{"formula": "a-InGaZnO4 (low density, 5.53 g/cc)", "case": "O atom (bonded to 2 Ga and 1 Zn; 2.40 Å from the defect) at an O vacancy with one H 2.7 Å away (charge -1; as H on metal; the missing O was bonded to 1 Ga and 2 Zn; the metals nearest to the vacant site are Ga at 1.4 Å, Zn at 1.8 Å, Ga at 2.9 Å, Zn at 3.4 Å and Ga at 3.7 Å)", "xc": "r2SCAN meta-GGA", "remark": "such values missed their lab check; a learned potential made the glass; metals trap two of the electrons, and in HSE06 such forms are almost never as stable as charge +1", "¹⁷O C_Q [MHz]": 4.15, "ηQ": 0.76}